monoclinic Ag3CuBa2O4 (C2/m), +1.2% biaxial strain in the (001) plane by CHGNet 0.3.0 (machine-learned potential) -> volume 19 Å³/atom
monoclinic Cu6Ba3SiGe2 (C2/c) by DFT-PBEsol -> density of states within about 0.4 eV of the Fermi level 0.452 states/eV per atom, highest zone-centre vibration of the computed cell 340.8 cm⁻¹, energy relative to the C2/m order with 67% unlike pairs -0.026 meV/atom
rhombohedral Al4Fe2Mn (R-3m) by DFT-PBEsol (remark: doubtful) -> lattice constant a 4.140 Å, lattice constant c 18.63 Å, density 4.947 g/cm³, mean distance to the nearest neighbour 2.433 Å, shortest distance from Mn to its first shell of neighbours 2.508 Å, longest distance from Mn to its first shell of neighbours 2.684 Å
β-cobalt, -3% uniaxial strain along [001], other dimensions held by HISS -> computed band gap 0.0 eV; vs lab value: unstrained Co (A1, Fm-3m): band gap = 0 eV (metallic, no gap)
Cu2Sb-type MnAlGe (P4/nmm) by TM -> density of states within about 0.2 eV of the Fermi level 0.393 states/eV per atom, spin polarisation near the Fermi level -25.43 %, largest spin moment on one atom 1.855 μB; vs lab value: ordered moment = 1.7 μB (Cu2Sb type, for Mn, M(I) site)
hexagonal chromium titanium aluminum carbide (P6_3/mmc), +1.12% shear strain between [11-20] and [0001] by DFT-HSE06 -> computed band gap 0.0 eV
Sr2AlNbO6 (P4/mmm) by DFT-r2SCAN -> volume 12 Å³/atom
trigonal In3As2Sb (P-3m1) by AM05 -> computed band gap 0.0 eV
monoclinic Cd3Sn3STe5 (Cm) by DFT-PBEsol -> density 6.806 g/cm³, mean distance to the nearest neighbour 2.894 Å, lattice constant a 22.07 Å, lattice constant b 4.281 Å, lattice constant c 7.397 Å, β of the conventional cell 107.8 °
Ca2MgMoO6 (C2/m) by DFT-PBEsol (remark: doubtful) -> median energy of the optical transitions 7.125 eV, hole mass (harmonic mean over directions) 2.173 m_e
tetragonal Lu2La2Ge2O (I4/mmm) by SevenNet-0 (machine-learned potential) -> lowest optical phonon at the zone centre (negative if imaginary) -76.60 cm⁻¹
rhombohedral CdPbSTe (R3m), at 1.5 GPa by PET-MAD-S 1.6 (machine-learned potential) -> volume 27 Å³/atom
half-Heusler titanium cobalt antimonide by GW (G₀W₀@PBE) -> computed smallest direct gap 2.084 eV
tetragonal Ta7SrO9 (P4/mmm) by DFT-HSE06 -> energy of formation -2.4 eV/atom
rhombohedral Rh4P4Se3S (R3) by evGW0@PBEsol -> computed smallest direct gap 2.172 eV
tetragonal Ga2TeS (P4/mmm) by revTPSS (remark: doubtful: it includes the strain energy of another functional's geometry) -> energy of formation -0.2 eV/atom